Calculated properties

Within r2SCAN meta-GGA, Cs5SiBiAs2 in Pnma is found to have a theoretical band gap Eg of 0.75 eV.

Within r2SCAN meta-GGA, La3BiO4 in P4/mmm (remark: the magnetic order is undecided) is found to have a magnetic moment per atom of 0.00 μB/atom.

Within r2SCAN meta-GGA, Sr2LaO3 in P-3m1 is found to have a mean atomic volume of 17.1 Å3/atom.

Pb4NiS4 in P-43m was studied in r2SCAN meta-GGA, where its density equals 7.59 g/cm^3, its formation energy with respect to competing phases equals 114 meV/atom and its cohesive energy (E_coh) equals 3.56 eV atom⁻¹.

Within Boltzmann equation in r2SCAN+U, with O's mass set to 32, NiO2 (nickel dioxide) in Fd-3m (temperature: 300, mass of: O, mass: 32.0) is found to have an average lattice thermal conductivity at room temperature (BTE, r2SCAN+U) with the atomic mass of one element changed of 62.78 W/(m K), a largest eigenvalue of the κl tensor at room temperature (Peierls–Boltzmann equation, r2SCAN+U, mass of one species rescaled) of 62.78 W/(m K), a lowest directional κL at room temperature (r2SCAN+U, phonon BTE, one element's mass altered) of 62.78 W/(m K), a lattice thermal conductivity anisotropy ratio κ_max/κ_min at room temperature (BTE, r2SCAN+U, one element's mass changed) of 1.00, a r2SCAN+U BTE mean phonon thermal conductivity κph at room temperature with no isotope disorder and the mass of one element substituted of 65.26 W/(m K) and a r2SCAN+U BTE mode-averaged phonon linewidth normalized by frequency at room temperature with mass substitution on one element of 0.20 %.

Within r2SCAN+rVV10, the (112) surface of NbNOF6 in P-1 is found to have a VBM depth below vacuum of 10.07 eV.

Within HSE06 hybrid DFT, C4H4BBr in P21212 is found to have a theoretical band gap Eg of 2.56 eV.

Within TASK, Ag2AsS3 in Cm is found to have a theoretical direct–fundamental bandgap difference (TASK) of 0.00 eV.

the Mn3Fe (102) surface in Pmmm was studied in r2SCAN meta-GGA, where its γ_surf equals 1.87 J/m².

AgBiSnS3 in P3m1 was studied in r2SCAN+rVV10, where its E_f equals -0.35 eV atom⁻¹.

the ordered Sb2Se2.25S0.75 (01-2) surface in P-1 was studied in r2SCAN+rVV10, where its γ_surf equals 0.28 J/m².

ordered ZnSe0.25S0.75 in I-42m was studied in HSE06 hybrid DFT, where its theoretical lowest direct bandgap equals 3.09 eV and its theoretical band gap with SOC equals 3.03 eV.